Calculations on the Hf-Ir-Au-Al compound Hf<sub>3</sub>IrAu<sub>2</sub>Al<sub>3</sub> (P-62m, hexagonal) with DFT (r2SCAN) yield a formation energy from the elements of -0.81 eV atom⁻¹.

With r2SCAN+rVV10, we obtain for C<sub>3</sub>H<sub>9</sub>Al<sub>3</sub>NO<sub>14</sub>P<sub>3</sub> (Cc, monoclinic) a formation energy from the elements of -1.80 eV atom⁻¹.

Calculations on the rubidium terbium yttrium oxide Rb<sub>3</sub>Tb<sub>2</sub>YO<sub>6</sub> (C2/m, monoclinic) with DFT (r2SCAN) yield a formation energy from the elements of -2.95 eV atom⁻¹.

Calculations on the Ir-Zr-Al compound Ir<sub>2</sub>ZrAl (I4/mmm, tetragonal) with DFT (r2SCAN) yield a formation energy from the elements of -1.00 eV atom⁻¹.

With DFT (r2SCAN), we obtain for RbSiH<sub>5</sub> (Ima2, orthorhombic) a formation energy from the elements of -0.13 eV atom⁻¹.

Calculations on the lanthanum scandium telluride LaSc<sub>3</sub>Te<sub>6</sub> (P2<sub>1</sub>/m, monoclinic) with r2SCAN+rVV10 yield a formation energy from the elements of -1.53 eV atom⁻¹.

Calculations on the yttrium zirconium antimonide Y<sub>5</sub>ZrSb<sub>6</sub> (C2/m, monoclinic) with r2SCAN+rVV10 yield a formation energy from the elements of -1.29 eV atom⁻¹.

With DFT (r2SCAN), we obtain for Y2Ni2Zn15 (R-3m) a formation energy from the elements of -0.27 eV atom⁻¹.

With DFT (r2SCAN), we obtain for ScHTe (P-6m2, hexagonal) a formation energy from the elements of -1.05 eV atom⁻¹.

Calculations on the La-In-Al compound La<sub>3</sub>InAl<sub>8</sub> (R3m, rhombohedral) with DFT (r2SCAN) yield a formation energy from the elements of -0.38 eV atom⁻¹.

With DFT (r2SCAN), we obtain for the La-Rh-Sn compound La<sub>2</sub>Rh<sub>3</sub>Sn<sub>5</sub> (Cmc2<sub>1</sub>, orthorhombic) a formation energy from the elements of -0.78 eV atom⁻¹.

With r2SCAN+rVV10, we obtain for Cs2LiAgCl4 (P4mm) a formation energy from the elements of -1.87 eV atom⁻¹.

Calculations on the silver iridium sulfide AgIrS<sub>2</sub> (P6<sub>3</sub>/mmc, hexagonal) with DFT (r2SCAN) yield a formation energy from the elements of -0.39 eV atom⁻¹.

Calculations on the zirconium rhodium antimonide Zr<sub>6</sub>RhSb<sub>2</sub> (P-62m, hexagonal) with DFT (r2SCAN) yield a formation energy from the elements of -0.74 eV atom⁻¹.

Calculations on Heusler InMnPd<sub>2</sub> with DFT (r2SCAN) yield a formation energy from the elements of -0.56 eV atom⁻¹.

With DFT (r2SCAN), we obtain for the Ca-Ag-Au compound Ca<sub>2</sub>AgAu (Amm2, orthorhombic) a formation energy from the elements of -0.58 eV atom⁻¹.

With r2SCAN+rVV10, we obtain for TiPbOF<sub>4</sub> (Pbcm, orthorhombic) a formation energy from the elements of -3.21 eV atom⁻¹.

Calculations on the Y-Ag-Ga-Al compound YAgGa<sub>2</sub>Al (I-4m2, tetragonal) with DFT (r2SCAN) yield a formation energy from the elements of -0.50 eV atom⁻¹.

With DFT (r2SCAN), we obtain for the Y-Mg-Fe compound Y<sub>2</sub>Mg<sub>3</sub>Fe<sub>2</sub> (Cmmm, orthorhombic) a formation energy from the elements of 0.04 eV atom⁻¹.

With DFT (r2SCAN), we obtain for the silver indium fluoride Ag<sub>3</sub>InF<sub>8</sub> (P1, triclinic) a formation energy from the elements of -1.72 eV atom⁻¹.

With DFT (r2SCAN), we obtain for AlTa<sub>4</sub>C<sub>2</sub>As (P-6m2, hexagonal) a formation energy from the elements of -0.59 eV atom⁻¹.

Calculations on Cs<sub>8</sub>At<sub>3</sub>Cl<sub>4</sub> (C2/m, monoclinic) with r2SCAN+rVV10 yield a formation energy from the elements of -1.80 eV atom⁻¹.

With DFT (r2SCAN), we obtain for the Sc-Pd-Pt compound ScPd<sub>5</sub>Pt<sub>6</sub> (Immm, orthorhombic) a formation energy from the elements of -0.38 eV atom⁻¹.

With DFT (r2SCAN), we obtain for PdAuSn2 (P-3m1) a formation energy from the elements of -0.33 eV atom⁻¹.

With DFT (r2SCAN), we obtain for the francium thorium oxide Fr<sub>2</sub>ThO<sub>3</sub> (C2/m, monoclinic) a formation energy from the elements of -2.60 eV atom⁻¹.

Calculations on the Sr-Ag-In compound SrAg<sub>8</sub>In<sub>3</sub> (R3m, rhombohedral) with DFT (r2SCAN) yield a formation energy from the elements of -0.09 eV atom⁻¹.

With DFT (r2SCAN), we obtain for the lanthanum indium germanide La<sub>6</sub>InGe<sub>2</sub> (Immm, orthorhombic) a formation energy from the elements of -0.63 eV atom⁻¹.

With r2SCAN+rVV10, we obtain for La6RuIr2Br3 (C2/m) a formation energy from the elements of -1.26 eV atom⁻¹.

Calculations on LaMoO4Cl (C2/m) with DFT (r2SCAN) yield a formation energy from the elements of -2.76 eV atom⁻¹.

Calculations on the Zr-Zn-Ga compound ZrZnGa (P6<sub>3</sub>/mmc, hexagonal) with DFT (r2SCAN) yield a formation energy from the elements of -0.56 eV atom⁻¹.

Calculations on Eu5Ru2O12 (C2/m) with DFT (r2SCAN) yield a formation energy from the elements of -2.54 eV atom⁻¹.

Calculations on NaLiBeF4 (Pnma) with DFT (r2SCAN) yield a formation energy from the elements of -3.29 eV atom⁻¹.